1. orthorhombic PtNbSi (Pnma): DFT-PBE shear modulus 82.3 GPa, Young's modulus 219 GPa
2. tetragonal Al2MgLa2 (P4/mbm): DFT-r2SCAN density 4.18 g/cm³, energy above competing phases 80 meV/atom, cohesive energy 3.67 eV/atom
3. Cs3BP2 (R-3m): G0W0 with the Bethe-Salpeter equation (from r2SCAN) computed optical gap by G0W0 and the Bethe-Salpeter equation 2.61 eV, energy of the lowest direct exciton by G0W0 and the Bethe-Salpeter equation 2.68 eV, computed binding energy of the exciton that the optical gap counts 0.54 eV
4. Hf2CoCuGa2 (P3m1): DFT-r2SCAN volume 15.8 Å³/atom